DFT results

Crystal & Symmetry & Functional & Minimum pair distance r_min around Ga sites [angstrom] \\
\hline
GaAlN2 & Cm & PBE & 1.956 \\
GaAlAs2 & #8 & LDA & 2.422 \\
InGaSb2 & Cm & PBEsol & 2.814 \\